Simulation summary

transition-state theory on optB88-vdW//r2SCAN+rVV10 (no better than guessing on published processes) gives the initial uptake of tetrakis(dimethylamido)hafnium after the inhibitor acetic acid (100 Pa; a layer with a one-molecule gap in each cell wherever it stays) on W(110) (clean) vs. a-Al2O3 (7.2 OH nm⁻²) (gas-phase precursor at a pressure of 10 Pa) (remark: r2SCAN+rVV10 missed its lab check on sticking probabilities; first steps on ideal surfaces, not a film's selectivity; one patch of a glass that a learned potential made; the limits are for a further step that takes 1 s or no time; the slab has a lower form; this approach missed its lab check on selectivity; uptake on Al2O3 may be too low; uptake on W(110) is rough) a lower limit of log10 of the uptake-rate ratio W(110)/Al2O3 at 350 °C of -7.9 and an upper bound on log10 of the uptake-rate ratio, W(110) to Al2O3, at 350 °C of -6.9.